With DFT-r2SCAN, we obtain for Ba2BiBr [R-3m] a r2SCAN band gap without spin-orbit coupling of 1.03 eV.
With DFT-r2SCAN, we obtain for TlCdClF2 [P4mm, no. 99] a r2SCAN band gap without spin-orbit coupling of 2.99 eV.
Calculations on K4HfO4 [P-1, no. 2] with DFT-r2SCAN yield a r2SCAN band gap without spin-orbit coupling of 3.44 eV.
With DFT-r2SCAN, we obtain for NaInThCl6 [P-31c] a r2SCAN band gap without spin-orbit coupling of 3.45 eV.
Calculations on NaLiB2N2H10 [P-1, no. 2] with DFT-r2SCAN yield a r2SCAN band gap without spin-orbit coupling of 4.55 eV.
With DFT-r2SCAN, we obtain for Sr2GeO4 [I4/mmm] a r2SCAN band gap without spin-orbit coupling of 3.54 eV.
Calculations on C7H6BrN3O [P-1, no. 2] with DFT-r2SCAN yield a r2SCAN band gap without spin-orbit coupling of 3.12 eV.
With DFT-r2SCAN, we obtain for PaICl6 [P-1] a r2SCAN band gap without spin-orbit coupling of 1.80 eV.
Calculations on Zn3Co2Al4O12 [C2/m, no. 12] with DFT-r2SCAN yield a r2SCAN band gap without spin-orbit coupling of 2.04 eV.
With DFT-r2SCAN, we obtain for Ca3ScRhO6 [R-3c, no. 167] a r2SCAN band gap without spin-orbit coupling of 2.80 eV.
With DFT-r2SCAN, we obtain for RbGaS2 [C2/c, no. 15] a r2SCAN band gap without spin-orbit coupling of 3.23 eV.
With DFT-r2SCAN, we obtain for LaC2IO6 [C2/c] a r2SCAN band gap without spin-orbit coupling of 3.38 eV.
With DFT-r2SCAN, we obtain for C6H12Ga4O18P6 [P-1, no. 2] a r2SCAN band gap without spin-orbit coupling of 5.57 eV.
With DFT-r2SCAN, we obtain for C4H6ON2S2 [P-1] a r2SCAN band gap without spin-orbit coupling of 3.00 eV.
Calculations on C7H8O5 [C2/c, no. 15] with DFT-r2SCAN yield a r2SCAN band gap without spin-orbit coupling of 4.04 eV.
Calculations on CsBiBe2Br8 [R-3, no. 148] with DFT-r2SCAN yield a r2SCAN band gap without spin-orbit coupling of 3.14 eV.
Calculations on Ba3Sn2Sb2 [C2/m] with DFT-r2SCAN yield a r2SCAN band gap without spin-orbit coupling of 0.06 eV.
Calculations on Pb2CdS3 [Imm2, no. 44] with DFT-r2SCAN yield a r2SCAN band gap without spin-orbit coupling of 0.67 eV.
Calculations on Cs2TiNb6O18 [P-3m1, no. 164] with DFT-r2SCAN yield a r2SCAN band gap without spin-orbit coupling of 3.03 eV.
Calculations on Na4GaBr5 [C2/m, no. 12] with DFT-r2SCAN yield a r2SCAN band gap without spin-orbit coupling of 3.82 eV.
With DFT-r2SCAN, we obtain for KTl3In2Cl6 [C2/m, no. 12] a r2SCAN band gap without spin-orbit coupling of 2.41 eV.
Calculations on KCeVO5 [C2/c, no. 15] with DFT-r2SCAN yield a r2SCAN band gap without spin-orbit coupling of 2.31 eV.
Calculations on LiLa2VO6 [P-1, no. 2] with DFT-r2SCAN yield a r2SCAN band gap without spin-orbit coupling of 3.32 eV.
With DFT-r2SCAN, we obtain for C6H5AgN2O2S [P212121, no. 19] a r2SCAN band gap without spin-orbit coupling of 2.30 eV.
With DFT-r2SCAN, we obtain for C4H16B10 [C2/c, no. 15] a r2SCAN band gap without spin-orbit coupling of 6.29 eV.
Calculations on InSnAsSe [P3m1] with DFT-r2SCAN yield a r2SCAN band gap without spin-orbit coupling of 0.36 eV.
Calculations on C6H10O2S [Pnma, no. 62] with DFT-r2SCAN yield a r2SCAN band gap without spin-orbit coupling of 4.85 eV.
With DFT-r2SCAN, we obtain for Nb3O7Cl [Pnma, no. 62] a r2SCAN band gap without spin-orbit coupling of 2.52 eV.
With DFT-r2SCAN, we obtain for Ca2Al(OH)6I·2H2O [P1, no. 1] a r2SCAN band gap without spin-orbit coupling of 4.84 eV.
With DFT-r2SCAN, we obtain for Ba2SnSbAs [P21/m, no. 11] a r2SCAN band gap without spin-orbit coupling of 0.12 eV.
Calculations on KAl2Br7 [P21/c, no. 14] with DFT-r2SCAN yield a r2SCAN band gap without spin-orbit coupling of 4.84 eV.
Calculations on YInTe2 [Pmmn] with DFT-r2SCAN yield a r2SCAN band gap without spin-orbit coupling of 0.13 eV.